First-principles data

Within PBEsol, LaCe2Sn3Bi6 (C2/m) (+1% uniaxial strain along [010]) is found to have a mean density of states in a window of roughly ±0.4 eV centred on E_F of 1.668 states/eV per atom, a strain energy E_s of 0.453 meV per atom and a stress along the uniaxial loading direction (positive for tension) of 0.581 GPa.